We ran HSE06+SOC on a Zn₀.₅Mg₀.₅Se₀.₇₅Te₀.₂₅/ZnₓMg₁₋ₓSe (x = 0.5) heterostructure on a (001) Zn₀.₅Mg₀.₅Se substrate and found that its electron barrier from the first layer into the second is -0.0624 eV, its hole barrier from the first layer into the second is 0.540 eV, its theoretical first layer's gap is 2.39 eV and its theoretical second layer's gap is 2.86 eV.
When R-3m YOF(0001) on R-3c CaCO3(0001) is calculated with r2SCAN+rVV10, the work of separation is 0.673 J/m², the shortest distance across is 2.18 Å and the interface dipole is -0.147 eV.
When Pnnm In₄Te₃(010) deposited on F4̄3m YPtSb(110) is calculated with r2SCAN+rVV10, the work of separation is 0.753 J/m², the shortest distance across is 2.69 Å and the interface dipole is 0.252 eV.
We ran HSE06+SOC on a GaSb/ZnₓCd₁₋ₓTe (x = 0.9375) heterostructure on a (110) GaSb substrate and found that its hole barrier from the first layer into the second is 0.776 eV, its theoretical first layer's gap is 0.593 eV and its theoretical second layer's gap is 1.91 eV.
We ran r2SCAN+rVV10 with HSE06 band edges on SnS2 on In2Se3-tet and found that its electron barrier from the lower sheet into the upper is -0.906 eV.
We ran r2SCAN+rVV10 on Cmcm InI(010) deposited on Fm3̄m BaO(100) and found that its work of separation is 0.482 J/m², its shortest distance across is 2.18 Å and its interface dipole is 1.51 eV.
We ran r2SCAN+rVV10 on Pm-3m CoGa(110) on R3m InGaZnO4(11-20) (remark: this method failed a lab check: work of separation) and found that its work of separation is 1.48 J/m².
We ran r2SCAN+rVV10 with HSE06 band edges on the P6₃/mmc MoTe₂(0001)/I4̄2m Cu₂CdSiTe₄(001) heterojunction and found that its valence offset (film less substrate) is -0.685 eV and its conduction offset (film less substrate) is -0.616 eV.